First-principles data

polar orthorhombic (Pca21) HfO2 with Pr on 18.8% of the cation sites and compensating vacancies on 4.69% of the O sites, zero external stress, random alloy modelled by one Hf26Pr6O61 SQS by r2SCAN+rVV10 (remark: the polar phase is strongly distorted) → Bader charge of Pr (average) 2.22 e, Bader charge of Hf (average) 2.71 e, Bader charge of O (average) -1.37 e
Pr-doped antipolar orthorhombic Pbca ZrO2 with 12.5% Pr on the cation sites and 3.12% charge-compensating O vacancies on the O sites, zero external stress, random alloy modelled by one Zr28Pr4O62 SQS by r2SCAN+rVV10 → Bader charge of Pr (average) 2.23 e, Bader charge of Zr (average) 2.68 e, Bader charge of O (average) -1.35 e
tetragonal P42/nmc ZrO2 with Pr substituting 18.8% of the cation sites and charge-compensating vacancies on 4.69% of the O sites, zero external stress, random alloy modelled by one Zr26Pr6O61 SQS by r2SCAN+rVV10 (remark: the tetragonal cell is distorted, and is tetragonal only on average; nearer to cubic than to tetragonal) → Bader charge of Pr (average) 2.23 e, Bader charge of Zr (average) 2.68 e, Bader charge of O (average) -1.36 e